When bis(ethylcyclopentadienyl)ruthenium adsorbed on a full inhibitor layer of butylphosphonic acid (bound by BuPO3H2 + OH* → PC4H10O3* + H2O; 3.4 per nm²), less one molecule per cell, on OH-terminated amorphous SiO₂ (4.1 OH nm⁻²) (A = 1.45 nm² per cell) is calculated with transition-state theory on r2SCAN+rVV10 (remark: not checked against measurements; one patch of a glass that a learned potential made; the slab has a lower form; with estimated vibrations), the lg(A/s⁻¹) for desorption of the undissociated molecule, T = 250 °C is 18.2.